Experiment gives Ag (phase not stated) a band gap of 0 eV (a metal, no gap). TPSS predicts that cubic Ag (space group Im-3m, no. 229) has a theoretical band gap of 0.00 eV.

revPBE gives SbTaCl8 (space group P2) a hole mass (harmonic mean over directions) of 1.853 m_e.